First-principles data

* rhombohedral Ba7Th(BO3)6 (R-3): r²SCAN G-modulus 26 GPa, tensile modulus 64 GPa
* Ca3GeTe4 (R-3m): r²SCAN G-modulus 28 GPa, tensile modulus 69 GPa
* rhombohedral calcium neodymium scandium telluride (CaNd3Sc4Te8) (R-3m): r²SCAN G-modulus 28 GPa, tensile modulus 73 GPa
* Zn7Ga24O4N26 (Imm2): r²SCAN G-modulus 28 GPa, tensile modulus 74 GPa